Calculated properties

Task: estimate the r2SCAN result for Pd diffusion along the [1-100] symmetric tilt boundary with a (11-22) boundary plane in hcp Ru (remark: this method missed its lab check).
Answer: relative stability of substitutional Pd (energy above the lowest-energy Pd state there) 0.00 eV and energy of the Pd–vacancy complex on Ru sites above the most stable Pd configuration there 2.06 eV